{"compound": "Mn5Si", "space_group": "Cmmm, No. 65", "method": "DFT (r2SCAN)", "computed band gap [eV]": 0.00}
{"compound": "Rb5AuO2S", "space_group": "P4/mmm, No. 123", "method": "r²SCAN+rVV10", "computed band gap [eV]": 1.35}
{"compound": "ordered Mg0.75Zn0.25Te", "space_group": "P-43m, No. 215", "method": "r²SCAN+SOC", "valence split off energy [eV]": 0.83, "valence spin splitting [meV]": 0.00, "conduction spin splitting [meV]": 0.00}
{"compound": "C12H9NO4", "space_group": "P-1, No. 2", "method": "r²SCAN+SOC", "valence spin splitting [meV]": 0.00, "valence spin splitting coefficient α [eV Å]": 0.00, "conduction spin splitting [meV]": 0.00, "conduction spin splitting coefficient α [eV Å]": 0.00}
{"compound": "Ti3Fe2Ga", "space_group": "P4/mmm", "method": "DFT (r2SCAN)", "shear modulus [GPa]": 75.3, "Young's modulus [GPa]": 189, "Poisson ratio": 0.25, "density [g/cm³]": 6.34, "hydrostatic bulk modulus [GPa]": 128, "universal anisotropy index": 0.06}
{"compound": "ordered SnSb0.5As0.5", "space_group": "R3m, No. 160", "method": "r²SCAN+rVV10", "volume [Å³ per atom]": 26.1}
{"compound": "ScNiGaN", "space_group": "P4/nmm, No. 129", "method": "DFT (r2SCAN)", "reflectance (450 nm) [%]": 38, "reflectance (550 nm) [%]": 42, "reflectance (633 nm) [%]": 42, "reflectance (650 nm) [%]": 41}
{"compound": "Sr6Ge2ON", "space_group": "Fm-3m", "method": "r²SCAN+rVV10", "magnetic moment [μB per atom]": 0.00}
{"compound": "Na2Co2TeO6", "space_group": "C2/m, No. 12", "method": "r²SCAN+U", "quadrupole coupling size (Co) [MHz]": 107, "highest NQR line (Co) [MHz]": 23.0, "field gradient Vzz (Te) [×10²¹ V/m²]": 3.78, "field gradient's asymmetry (Te)": 0.35}
{"compound": "Mg3InTe4", "space_group": "I-42m, No. 121", "method": "r²SCAN+rVV10", "daylight through a 10 nm film [%]": 71, "width of hyperbolic range [eV]": 0.47, "mean interband ε2 from 800 to 2500 nm": 0.32}
{"compound": "KBa2P5O15", "space_group": "Pc, No. 7", "method": "DFT (r2SCAN)", "electrons per atom (filled shells, O 2p)": 5.1, "band centre from the valence band top (filled shells, O 2p) [eV]": -2.66}
{"compound": "Ca2IrBiN", "space_group": "P4/mmm", "method": "DFT (r2SCAN)", "field gradient Vzz (Ca) [×10²¹ V/m²]": -1.17, "field gradient's asymmetry (Ca)": 0.32, "quadrupole coupling size (Ca) [MHz]": 1.15, "highest NQR line (Ca) [MHz]": 0.244, "field gradient Vzz (Bi) [×10²¹ V/m²]": 45.2, "field gradient's asymmetry (Bi)": 0.00}